compound; symmetry; system; functional; remark; result
beta-diniobium carbide; P-31m; boron on the carbon site (site 2 of 2), substituted fraction x = 1/9; DFT-r2SCAN; -; DOS within ~0.4 eV of EF 0.491 states/eV per atom
As3 Ge1 La2 Pd4; C222; silicon on the arsenic site (5-fold site), substituted fraction x = 1/9; DFT-HSE06; -; DOS within ~0.4 eV of EF 0.334 states/eV per atom
Al1 Pd1 Pt1; Pnma; -; rev-vdW-DF2; -; DOS within ~0.4 eV of EF 0.339 states/eV per atom
Ag1 Ca3 Mg2; P4/mmm; neutral calcium vacancy (13-fold site), 24-atom supercell; DFT-PBEsol; -; DOS within ~0.4 eV of EF 0.765 states/eV per atom
Mo1 Nb3 S7 Se1; R3m; neutral niobium vacancy (site 3 of 3), 36-atom supercell; r2SCAN+rVV10; -; DOS within ~0.4 eV of EF 0.458 states/eV per atom
Nb1 Se4 Te4 W3; Pm; -; DFT-r2SCAN; -; DOS within ~0.4 eV of EF 0.345 states/eV per atom
MgLa2Zn3Al4; P-4m2; neutral Al vacancy (site 3 of 3), 30-atom cell; r2SCAN+D3(BJ); -; DOS within ~0.4 eV of EF 0.396 states/eV per atom
AuCu2Sn3; R-3c; neutral Sn vacancy, 24-atom cell; r2SCAN+SOC; -; DOS within ~0.4 eV of EF 0.347 states/eV per atom
beta-LiSn; I41/amd; -; DFT-r2SCAN; -; DOS within ~0.4 eV of EF 0.241 states/eV per atom
Pd2 Zn3; R-3m; mercury on the zinc site (next to 6 Pd and 8 Zn), substituted fraction x = 1/21; r2SCAN+SOC; doubtful; DOS within ~0.4 eV of EF 0.215 states/eV per atom
Ta6GeSe11; P-62m; close pair; rVV10; -; "DOS within ~0.4 eV of EF 0.697 states/eV per atom; pair interaction energy E_int (negative values indicate attraction) -0.425 eV"
δ-Pd2Al3; P-3m1; -; DFT (LDA); -; DOS within ~0.4 eV of EF 0.241 states/eV per atom
Al2 Ca1 Zn4; I4/mmm; thallium on the aluminum site, substituted fraction x = 1/8; r2SCAN+SOC; -; DOS within ~0.4 eV of EF 0.356 states/eV per atom
Al1 Nb1 Zn2; P4/mmm; neutral nitrogen at an interstitial site, 32-atom supercell; DFT-PBEsol; -; DOS within ~0.4 eV of EF 0.294 states/eV per atom
TaPd6Te; P4/mmm; -; optB88-vdW; -; DOS within ~0.4 eV of EF 0.532 states/eV per atom
Al1 Hf5 Sn2; C2/c; -; r2SCAN+SOC; -; DOS within ~0.4 eV of EF 0.767 states/eV per atom